At the r²SCAN level, (100) cleavage through a layer of substitutional Te on Cu sites in cubic Cu (Fm-3m, No. 225) (3.92 Te atoms/nm² (1 per 4 primitive surface cells), charge-neutral supercell, cleaved between atomic layers 1.79 Å apart, Te on the relaxed cleavage surface) shows a workfunction (of the face with Te) of 4.51 eV. According to r²SCAN, the (110) surface of ZrN (Fm-3m) (16.2 Å slab, relaxed in the 1×1 cell, cut between atomic planes 1.62 Å apart, with Zr and N outermost on both sides) (remark: r2SCAN probably overstates the clean faces' magnetism) has a workfunction of 3.58 eV. In the lab, ZrN (Fm-3m) shows a work function of 3.9 eV. At the RPBE on rescaled PBEsol geometries level, the (5 -1 1) free surface of cubic Ni (Fm-3m, No. 225) (non-reconstructed, misoriented from the (100) plane) (remark: not checked against measurements) shows a workfunction of 4.54 eV. At the PBEsol level, the (10-11) surface of Co (P63/mmc) (16.9 Å slab, relaxed in the 1×1 cell, cut between atomic planes 1.56 Å apart) shows a workfunction of 4.98 eV. Measurements on Co (phase not stated) find a work function of 5 eV (typical literature value).